Calculated properties

## O vacancy near the interface of Hf0.5Zr0.5O2 on SiO2 on Si(001), 0.1 Å into the amorphous SiO2 from interface 3, the second interface of SiO2 with Hf0.5Zr0.5O2, at a site bonded to 2 Hf + 1 Zr, Fermi level at the VBM of Si, against O2 molecules
HISS results
remark: one site in one model; not checked against measurements
defect formation energy E_f for q = +1: 5.76 eV
defect formation energy E_f for q = 0: 6.29 eV

## dissociation step *CCN → *CN + *C on the (211) facet of Rh
r2SCAN+rVV10//rev-vdW-DF2 results
remark: not checked against measurements; the slab's lower magnetic state isn't used
ΔE_rxn (species adsorbed separately): -1.28 eV